DFT results

Q: What does DFT (r2SCAN) give for RbCsH4N2 (No. 6)?
A: The static dielectric constant κ is 19.7.

Q: What does PBEsol+D3(BJ)-ATM give for MgScNO (P4/mmm) (remark: doubtful)?
A: The static dielectric constant κ is 31.3.

Q: What does DFT (PBEsol) give for Li3Fr2I4Br (No. 12)?
A: The static dielectric constant κ is 8.2.

Task: estimate the DFT (PBEsol) result for Ca2Si3O8 (No. 12).
Answer: static dielectric constant κ 10.2

Task: estimate the DFT (PBEsol) result for Ba2SrPbSe4 (P2/m).
Answer: static dielectric constant κ 19.8

Task: estimate the DFT (r2SCAN) result for SrAs2S4 (No. 1).
Answer: static dielectric constant κ 18.6

Task: estimate the DFT (r2SCAN) result for Cs5F4Cl (No. 12) (+1.12% shear strain between [100] and [010]).
Answer: static dielectric constant κ 10.0

Task: estimate the DFT (r2SCAN) result for Na3H2At (No. 139).
Answer: static dielectric constant κ 10.2

Q: What does DFT (PBEsol) give for Zn3CdMgS5 (No. 160) (+2% biaxial strain in the (0001) plane, other dimensions held)?
A: The static dielectric constant κ is 9.3.

Q: What does DFT (r2SCAN) give for SrBaSb2O4Cl2 (No. 38)?
A: The static dielectric constant κ is 11.0.

Task: estimate the DFT (r2SCAN) result for Mg2NaKSi4O10F2 (No. 12) (-4.5% uniaxial strain along [100], other dimensions held).
Answer: static dielectric constant κ 5.8

Q: What does r²SCAN+D4 give for AgK2Cs3Sb2 (No. 166)?
A: The static dielectric constant κ is 11.8.

Q: What does DFT (PBEsol) give for Al3Ga3InP7 (No. 160) (remark: doubtful)?
A: The static dielectric constant κ is 12.0.

Task: estimate the DFT (r2SCAN) result for LuYH4S4Cl2 (No. 6).
Answer: static dielectric constant κ 7.1

Task: estimate the DFT (PBEsol) result for InCuSiS4 (No. 82) (on the lattice of CuInSiSe4) (remark: doubtful).
Answer: static dielectric constant κ 11.0

Task: estimate the DFT (PBEsol) result for TiZnTeO6 (No. 149).
Answer: static dielectric constant κ 25.4

Task: estimate the DFT (r2SCAN) result for ZnMg2C3N6 (No. 12).
Answer: static dielectric constant κ 10.8

Q: What does DFT (r2SCAN) give for Al4InSb4P (No. 8) (remark: doubtful)?
A: The static dielectric constant κ is 12.4.

Task: estimate the DFT (PBEsol) result for Ga2SrSe2Te2 (No. 66) (remark: doubtful).
Answer: static dielectric constant κ 13.0

Task: estimate the DFT (PBEsol) result for YLiS2 (No. 164).
Answer: static dielectric constant κ 21.2

Q: What does DFT (PBEsol) give for Mg2PN3 (No. 36) (+1% biaxial strain in the (100) plane)?
A: The static dielectric constant κ is 9.8.

Q: What does DFT (PBEsol) give for In2TeS (Pmn21) (+1% uniaxial strain along [001]) (remark: doubtful: it relaxed to a cell whose proportions differ from the given one's by over 8%)?
A: The static dielectric constant κ is 26.2.

Q: What does DFT (r2SCAN) give for Be3Hg2MgS6 (No. 8)?
A: The static dielectric constant κ is 10.9.

Task: estimate the DFT (PBEsol) result for CaSr2Sb2 (No. 36) (remark: doubtful).
Answer: static dielectric constant κ 17.5